DFT results

* monoclinic Ta2O5(100) on monoclinic AlNbO4(20-1): r2SCAN+rVV10 work of separation 1.01 J/m², shortest distance across 2.07 Å, interface dipole 0.700 eV